Calculated properties

Formula & Symmetry & System & Theory & Remark & Result \\
\hline
Pt adatom on free-standing h-BN monolayer containing a four-atom nanopore (one N and its three nearest neighbours) with one H attached to each of its 6 rim atoms & - & - & HSE06+rVV10 on r²SCAN+rVV10 geometries & the same calculation in r2SCAN+rVV10 missed its lab check & binding energy (at its deepest site, against the free atom, positive if bound) 1.73 eV; energy relative to the free atom (at the transition state for passing through) -0.49 eV; energy relative to an adatom on the pristine sheet (at its deepest site) -0.18 eV; energy relative to an adatom on the pristine sheet (at the transition state for passing through) 1.06 eV \\
V single atom on pristine GaSe monolayer, free-standing & - & - & rev-vdW-DF2 on r²SCAN+rVV10 geometries & the same calculation in r2SCAN+rVV10 missed its lab check & binding energy (at its deepest site, against the free atom, positive if bound) 2.81 eV \\
molybdenum & Im-3m, no. 229 & pair of substitutional titanium (replacing molybdenum) and interstitial carbon atoms, supercell with 108 lattice sites & r2SCAN & not checked against measurements; the interaction reaches far, so further shells and periodic images may matter & binding energy (of the most stable configuration found, positive if they attract) 0.308 eV \\
Al & Fm-3m & Si-N pair (Si on Al's site and interstitial N), 108-site supercell & r2SCAN & not checked against measurements & binding energy (of the most stable configuration found, positive if they attract) 0.068 eV \\